{"formula": "PtPd₂", "sg": "P3̄m1", "case": "biaxially strained by +1% in the (0001) plane", "xc": "HSE06 hybrid DFT", "average DOS within approximately ±0.2 eV of the Fermi level [states/eV per atom]": 1.246, "average vF [10⁵ m/s]": 3.943, "strain energy per atom [meV per atom]": 1.864, "average in-plane stress (tensile positive) [GPa]": 2.420}
{"formula": "LaCaSi4", "sg": "I-4m2", "case": "on the lattice of SrCaSi4", "xc": "GGA-PBEsol", "average DOS within approximately ±0.2 eV of the Fermi level [states/eV per atom]": 0.404, "directionally averaged bare plasma frequency [eV]": 4.151, "in-plane Drude plasma frequency [eV]": 4.562, "c-axis Drude plasma frequency [eV]": 3.174, "direction-averaged ρλ [10⁻¹⁶ Ω m²]": 17.83, "in-plane ρλ product [10⁻¹⁶ Ω m²]": 15.76}
{"formula": "LaCuAl₂Ga", "sg": "I4mm", "case": "biaxially strained by +1.5% in the (001) plane", "xc": "DFT-LDA", "average DOS within approximately ±0.2 eV of the Fermi level [states/eV per atom]": 0.279, "strain energy per atom [meV per atom]": 3.197, "average in-plane stress (tensile positive) [GPa]": 1.980}
{"formula": "Rh₃Ir", "sg": "Pm3̄m", "xc": "optB86b-vdW", "average DOS within approximately ±0.2 eV of the Fermi level [states/eV per atom]": 1.290, "average vF [10⁵ m/s]": 5.035}
{"formula": "Ta₅Ru", "sg": "Cmmm", "case": "+4.5% [100] uniaxial strain", "xc": "BEEF-vdW", "average DOS within approximately ±0.2 eV of the Fermi level [states/eV per atom]": 0.799, "strain energy per atom [meV per atom]": 22.86, "stress along the uniaxial loading direction (positive for tension) [GPa]": 9.695}
{"formula": "VPbO2", "sg": "R-3m", "case": "-1% uniaxial strain along [11-20]", "xc": "GGA-PBEsol", "average DOS within approximately ±0.2 eV of the Fermi level [states/eV per atom]": 0.929, "average vF [10⁵ m/s]": 2.249, "spin polarisation near the Fermi level [%]": 89.51, "largest local spin magnetic moment μ_spin [μB]": 1.479, "strain energy per atom [meV per atom]": -0.575, "stress along the uniaxial loading direction (positive for tension) [GPa]": -0.193}
{"formula": "Ti₃S₃Se₂Te", "sg": "P3m1", "case": "at the lattice parameters of Mo₃S₃Se₂Te", "xc": "r2SCAN+D3(BJ)", "average DOS within approximately ±0.2 eV of the Fermi level [states/eV per atom]": 0.519}
{"formula": "RbZnBi", "sg": "P6̄m2", "xc": "SCAN", "average DOS within approximately ±0.2 eV of the Fermi level [states/eV per atom]": 0.057}
{"formula": "MnInNO", "sg": "Pmc2₁", "xc": "r2SCAN meta-GGA", "remark": "not the ground state", "average DOS within approximately ±0.2 eV of the Fermi level [states/eV per atom]": 0.128, "spin polarisation near the Fermi level [%]": 72.78, "largest local spin magnetic moment μ_spin [μB]": 4.129}
{"formula": "BeCu₂SnTe₄", "sg": "I4̄2m", "xc": "WC", "average DOS within approximately ±0.2 eV of the Fermi level [states/eV per atom]": 0.172}
{"formula": "ordered Ga₀.₅Al₁.₅NAs", "sg": "Cmm2", "xc": "HSE06 hybrid DFT", "average DOS within approximately ±0.2 eV of the Fermi level [states/eV per atom]": 0.082}
{"formula": "Hf2NbAg", "sg": "P4/mmm", "xc": "HSE06 hybrid DFT", "average DOS within approximately ±0.2 eV of the Fermi level [states/eV per atom]": 0.759, "average vF [10⁵ m/s]": 4.608}
{"formula": "Hf₂Ta₂CN₃", "sg": "Cmmm", "xc": "r2SCAN+SOC", "average DOS within approximately ±0.2 eV of the Fermi level [states/eV per atom]": 0.289}
{"formula": "VIr₂Zn", "sg": "P4/mmm", "xc": "r2SCAN meta-GGA", "average DOS within approximately ±0.2 eV of the Fermi level [states/eV per atom]": 0.722, "average vF [10⁵ m/s]": 5.030, "directionally averaged bare plasma frequency [eV]": 6.817, "in-plane Drude plasma frequency [eV]": 6.718, "c-axis Drude plasma frequency [eV]": 7.010, "direction-averaged ρλ [10⁻¹⁶ Ω m²]": 6.699}
{"formula": "Ru₂PtNi", "sg": "Cmmm", "case": "biaxially strained by +1.6% in the (100) plane", "xc": "LAK", "average DOS within approximately ±0.2 eV of the Fermi level [states/eV per atom]": 1.497, "average vF [10⁵ m/s]": 3.538, "strain energy per atom [meV per atom]": 7.747, "average in-plane stress (tensile positive) [GPa]": 5.653}
{"formula": "Tl₂AsBi", "sg": "I4̄2d", "xc": "HSE06 hybrid DFT", "average DOS within approximately ±0.2 eV of the Fermi level [states/eV per atom]": 0.075}
{"formula": "CaLaZn3In", "sg": "P3m1", "case": "on the lattice of BaLaZn3In", "xc": "PBEsol+SOC", "average DOS within approximately ±0.2 eV of the Fermi level [states/eV per atom]": 0.712}
{"formula": "LaIrRh", "sg": "Imma", "xc": "HSE06 hybrid DFT", "average DOS within approximately ±0.2 eV of the Fermi level [states/eV per atom]": 0.316}
{"formula": "Pt2CuZn", "sg": "Fm-3m", "xc": "HSE06 hybrid DFT", "average DOS within approximately ±0.2 eV of the Fermi level [states/eV per atom]": 0.124}
{"formula": "La₂Rh₆BC", "sg": "Fm3̄m", "xc": "HSE06 hybrid DFT", "average DOS within approximately ±0.2 eV of the Fermi level [states/eV per atom]": 0.293}
{"formula": "TiAg", "sg": "Pmma", "xc": "MS-B86bl", "average DOS within approximately ±0.2 eV of the Fermi level [states/eV per atom]": 0.780, "average vF [10⁵ m/s]": 3.681, "spin polarisation near the Fermi level [%]": 0.23, "largest local spin magnetic moment μ_spin [μB]": 1.009}
{"formula": "AlP3", "sg": "R-3m", "xc": "DFT-LDA", "average DOS within approximately ±0.2 eV of the Fermi level [states/eV per atom]": 0.098}
{"formula": "Ta₂Co", "sg": "I4/mcm", "case": "biaxially strained by +1% in the (110) plane", "xc": "HSE06 hybrid DFT", "remark": "doubtful: the average over energy may be far from the value at the Fermi level itself, and can even change the other way", "average DOS within approximately ±0.2 eV of the Fermi level [states/eV per atom]": 0.654}
{"formula": "Ti₄N₃", "sg": "Cmmm", "xc": "rMS-RPBEl", "average DOS within approximately ±0.2 eV of the Fermi level [states/eV per atom]": 0.509}